Simulation summary

Al4Sb3P [P-43m] / PBEsol / calculated energy band gap 0.8 eV